* amorphous In-Ga-Zn-O (In:Ga:Zn = 3:2:1), In atom (bonded to 6 O; 2.96 Å from the defect) at interstitial H (charge -1; as a hydroxyl; nearest metals Zn at 2.2 Å, Zn at 2.4 Å, Zn at 2.5 Å, In at 3.0 Å and In at 3.1 Å): r²SCAN (remark: such values missed their lab check, which had only other elements; a learned potential made the glass; the structure isn't a minimum in HSE06; it may ionize in a larger cell; metals trap two of the electrons, and in HSE06 such forms are almost never as stable as charge +1; the sign means little, as η is near 1) quadrupole coupling C_Q of ¹¹⁵In 219 MHz, field-gradient asymmetry η 0.90